compound & symmetry & case & method & remark & result \\
\hline
cubic Y2O3 & Ia-3 & Bi on Y's site, charge -3, spin 1/2, on the Y site with 6 O at a mean 2.28 Å, about C1 symmetry, nucleus: O with 4 Y at 2.23 to 2.33 Å, 3.49 Å from the atom with the most spin & PBEsol on HSE06 geometries & this charge is never the stable one & isotropic hyperfine parameter a for ¹⁷O -11.6 MHz; ¹⁷O dipolar hyperfine coupling T (A∥ = a_iso + 2T) -3.15 MHz; e²qQ/h for ¹⁷O -1.18 MHz; N↑ − N↓ in the atom's Voronoi cell 0.037 electrons \\
monoclinic HfO2 & P21/c & In on Hf's site next to interstitial Cu, in its lowest form at each charge & DD-r²SCAN & not checked against measurements & Ω_rel for q = +2 with E_F at the valence-band maximum 8.4 Å^3; relaxation volume in charge state +2 with the Fermi level at the conduction band minimum 10.9 Å^3; formation energy shift per percent of tensile biaxial (001) strain, q = +2, at E_F = E_V -158 meV/%; rate of change of formation energy with axial tensile strain, stress applied along [100] only, charge +2, electron chemical potential at the valence band maximum -60 meV/% \\
amorphous Ga-Zn oxide (Ga:Zn = 5:1) & - & O atom (bonded to 3 Ga; 3.56 Å from the defect) at an O vacancy holding one H (charge +1; as H on metal; the missing O was bonded to 3 Ga; nearest metals Ga at 1.9 Å, Ga at 2.0 Å, Ga at 2.3 Å, Ga at 3.4 Å and Ga at 3.4 Å) & HSE06 on r²SCAN geometries & such values missed their lab check; a learned potential made the glass & ¹⁷O quadrupole coupling C_Q (eQV_zz/h) 3.33 MHz \\
Al2SiO5 on GaN(0001) & - & Ga atom (bonded to 1 O at 1.89 Å and 3 N at 1.93 to 1.95 Å; bonded to the added O; 0.9 Å into the GaN from the interface at the Ga face (0001) of GaN) at a Ga dangling bond (backed by three N) with added OH (charge 0; 0.2 Å into the amorphous Al2SiO5 from the interface at the Ga face (0001) of GaN) in a stack & r²SCAN ΔSCF on HSE06 geometries & atoms' shifts narrowly missed their lab check; one small model of the interface & Ga 2p core-level shift (CLS) from the mean binding energy inside the GaN in the absence of the defect 0.45 eV \\
HfZrO4 & Pc & La on Zr's site next to W on Hf's site, polar orthorhombic phase, Hf and Zr in alternate (001) planes, charge -3, spin 1, about C1 symmetry, nucleus: O with 1 Hf at 2.06 Å, 1 W at 2.11 Å, 1 Zr at 2.12 Å and 1 La at 2.65 Å, 2.11 Å from the atom with the most spin & DD-PBE0 on HSE06 geometries & - & isotropic hyperfine parameter a for ¹⁷O 1.54 MHz; ¹⁷O dipolar hyperfine coupling T (A∥ = a_iso + 2T) 2.76 MHz; e²qQ/h for ¹⁷O -2.45 MHz; N↑ − N↓ in the atom's Voronoi cell 0.080 electrons \\
m-ZrO₂ & - & Si substituting for Zr complexed with an O monovacancy, charge -1, spin 1/2, on the O site with 3 Zr at a mean 2.09 Å, about C1 symmetry, nucleus: Zr with 7 O at 2.04 to 2.29 Å, 3.41 Å from the atom with the most spin & DD-PBE0 on HSE06 geometries & the isotropic part lacks core polarization & b(⁹¹Zr) (axial hf coupling, A∥ = a + 2b) -1.00 MHz \\
reconstructed amorphous Si₃N₄ with NH₂ and NH, plus 6.9 HF per nm² & - & recoil ejection of SiF2(NH2)(NH3) from the surface, kick along the outward normal to the group fragment of 1 Si, 2 F, 2 N and 5 H as a whole, which has 1 Si-N bond to the surface and whose Si lies 1.24 Å below the highest atom, 1.16 nm² cell at 0 K, one trajectory after a recoil of 7.98 eV & r²SCAN molecular dynamics & may be off, as the trajectory didn't conserve energy well; a learned potential made the glass & emission angle θ with respect to the surface normal as the SiF₂(NH₂)₂(NH₃) comes clear 47 °; lateral kinetic energy of SiF₂(NH₂)₂(NH₃) as it clears the surface 0.22 eV; rotational and vibrational kinetic energy of SiF₂(NH₂)₂(NH₃) on leaving the surface 1.85 eV; total kinetic energy of the slab atoms at the moment the SiF₂(NH₂)₂(NH₃) comes clear 2.32 eV; largest displacement of any substrate atom when the SiF₂(NH₂)₂(NH₃) fragment breaks free of the surface 2.81 Å \\
Ti(OiPr)4 adsorbed on Ge(100)-(2×1), with one Cl on each dimer atom & - & coverage 0.39 per nm², intact & r²SCAN+rVV10 & - & E_def,surf 0.01 eV; E_def(adsorbate) 0.05 eV; interaction energy of the deformed adsorbate and surface -0.83 eV; nonlocal correlation contribution to the adsorption energy (dispersion) -0.54 eV \\
c-In₂O₃ & - & Tc substituting for In, charge +3, spin 1/2, on the In site with 6 O at a mean 2.19 Å, about C2 symmetry, nucleus: In with 6 O at 2.10 to 2.39 Å, 3.92 Å from the atom with the most spin, mean of 2 alike & r²SCAN on HSE06 geometries & - & N↑ − N↓ in the atom's Voronoi cell 0.001 electrons \\
oxygen interstitial (O_i) in amorphous In-Zn oxide with In:Zn = 5:1 & - & at the position where it settles into a peroxide moiety at charge 0, one O threefold coordinated by In at 2.19, 2.20 and 2.64 Å, the other twofold at 2.13 and 2.29 Å & r2SCAN & a learned potential made the glass; not checked against measurements, and a related check on crystals missed; a single hole may be bound too weakly; one site in one model; includes a lasting rearrangement of the glass; a lower form of another sort isn't counted & correlation energy U -0.44 eV \\
NbC & Fm3̄m & Au substituting for C & RPBE on r²SCAN geometries & not checked against measurements; the ideal crystal is unstable in this method & defect formation energy of dissolved Au, carbon chemical potential from diamond, Au from its bulk 4.25 eV \\
corundum (Al₂O₃) & - & Ta in an interstitial position, N↑ − N↓ equivalent to 1 μB at q = 0 and 2 μB at q = -1, higher-lying local minimum at q = 0 & DD-r²SCAN & one charge is never the lowest (negative U); the spin is unsure; one vibration describes it poorly; the carrier changes its orbital on the way; from an extrapolated curve; such barriers missed their lab check, and real ones can be far lower & classical electron-capture energy barrier from the crossing of the configuration-coordinate curves, initial charge 0 0.19 eV; Marcus activation energy for electron capture by the defect in charge state 0 0.05 eV \\
the reaction CH3CCH* → CH3CC* + H* on W(110) & - & - & harmonic transition-state theory on rev-vdW-DF2 & this method missed its lab check on barriers & log10 of the forward rate coefficient in s⁻¹ at 200 °C 2.9; log10 of the forward rate coefficient in s⁻¹ at 300 °C 4.8; log10 of the forward rate coefficient in s⁻¹ at 400 °C 6.1; lg(k_rev/s⁻¹) at 300 °C, site-normalised, unit coverages 3.7; log10 of the reactive uptake coefficient per gas-surface collision at T = 300 °C 0.0 \\
bare Mo(110) & - & band of the C-C stretch of CH3 bonded to C (one mode per cell) at the reacting site before the step Et* + H* → C2H6 (earlier: C2H6 dissociates at a bond to H), 1.1 nm² cell & rev-vdW-DF2 & not checked against measurements & surface-normal component of the infrared intensity per cell 0.1 km/mol \\
Ir & Fm3̄m & randomly distributed substitutional In on Ir sites, c = 2.9/100 per lattice site & PBEsol & - & g(E_F), electronic density of states per atom at the Fermi level 0.89 states/(eV atom) \\
amorphous In-Ga-Zn oxide (In:Ga:Zn = 1:1:2) & - & O atom (bonded to 2 In and 1 Ga; 2.75 Å from the defect) at an O vacancy holding two H (charge 0; as two H on metals; the missing O was bonded to 2 In and 2 Zn; nearest metals Zn at 1.8 Å, In at 2.2 Å, In at 2.4 Å, Zn at 2.6 Å and Ga at 3.3 Å) & HSE06 on r²SCAN geometries & such values missed their lab check; a learned potential made the glass & ¹⁷O quadrupole coupling C_Q (eQV_zz/h) 4.51 MHz \\